Compound	Method	Energy change from the start [eV]
Si: the Si(001) surface with 1 P and 1 H added, and 3 Si removed, structure a35528	PBEsol	0.56